1. Be₂Hg₂STe₃ (Pmm2), ε_biax = -3% in the (001) plane, all other strains zero: HSE06 hybrid DFT computed E_gap 1.01 eV
2. Mg₂SO (Cmmm), +3.6% shear, axes [010] and [100]: PBE0 computed E_gap 3.99 eV
3. L12 Pd3Au (Pm-3m): DFT (PBEsol) computed E_gap 0.00 eV
4. KMgBN₂ (I-4m2): r2SCAN meta-GGA computed E_gap 1.45 eV